Computed values

When a S-for-Br substitution in europium hydride bromide (P4/nmm) (on 1 of 8 sublattice sites) is calculated with r²SCAN, the substitutional energy is 0.19 eV.